formula; space group; method; result
Ta4AlC2S; P-6m2; r2SCAN; "tantalum 5d occupation number per atom 4.0; tantalum 5d band centre (filled states only, Fermi level at zero) -4.09 eV; aluminum 3p occupation number per atom 2.2; aluminum 3p band centre (filled states only, Fermi level at zero) -3.44 eV; carbon 2p occupation number per atom 3.3; carbon 2p band centre (filled states only, Fermi level at zero) -5.57 eV"
KPbYBr6; P-31c; r²SCAN+rVV10; "bromine 4p occupation number per atom 5.5; Br 4p-band center vs. VBM (occupied states) -1.41 eV"
URu2Rh; P4/mmm; r2SCAN; "rhodium 4d occupation number per atom 8.0; rhodium 4d band centre (filled states only, Fermi level at zero) -3.06 eV"
Ba2AuGa5; Cmcm; r2SCAN; "barium 5p occupation number per atom 5.9; barium 5p band centre (filled states only, Fermi level at zero) -13.58 eV; gold 5d occupation number per atom 9.7; gold 5d band centre (filled states only, Fermi level at zero) -4.49 eV; gallium 4s occupation number per atom 1.2; gallium 4s band centre (filled states only, Fermi level at zero) -6.02 eV"